compound & case & method & remark & out-of-plane IR intensity per cell [km/mol] \\
\hline
α-cristobalite SiO2(101) with 4.9 single silanols per nm² & band of the antisymmetric Mo-Cl stretch of Cl bonded to Mo (the lower in wavenumber of 2 such; one mode per cell) at the reacting site before the step O-MoCl4* + AlEt3 → O-MoEtCl3* + AlEt2Cl (earlier: MoCl5 binds at O-H and loses Cl as HCl), 1.6 nm² cell & DFT-PBEsol & not checked against measurements; less sure, as it couples to atoms that were held & 3.8 \\